PET-OMat-S (machine-learned potential) run on AlCuAg2 (space group Cm, monoclinic), (0 1 0) slab, 7.4 Å thin film finished: surface energy = 1.1 J/m²
AM05 run on MgSnO2 (space group P21/m), (010) surface, 3.5 Å film (remark: doubtful: it includes the strain energy of another functional's geometry) finished: surface energy = 0.8 J/m²
DFT (PBEsol) run on AlYGe (space group Cmcm, orthorhombic), (0 1 0) slab, 15.5 Å thin film finished: surface energy = 1.4 J/m²
DFT (PBE) run on CuAl2-type CrSb2 (space group I4/mcm), (101) surface, 8.6 Å film finished: surface energy = 0.6 J/m²
DFT (r2SCAN) run on GaInSbAs (space group R3m, rhombohedral), (11-20) slab, 10.8 Å thin film (remark: doubtful: it includes the strain energy of another functional's geometry) finished: surface energy = 0.6 J/m²
DFT (LDA) run on Bi2NbTa (space group Imm2, orthorhombic), (0 1 0) slab, 5.8 Å thin film (remark: doubtful: it includes the strain energy of another functional's geometry) finished: surface energy = 1.2 J/m²
DFT (PBE) run on Al2GaP3 (space group Imm2, orthorhombic), (0 1 0) slab, 11.7 Å thin film finished: surface energy = 0.9 J/m²
PET-OMat-S (machine-learned potential) run on GaAlAsSb (space group R3m), (11-20) surface, 8.3 Å film finished: surface energy = 0.5 J/m²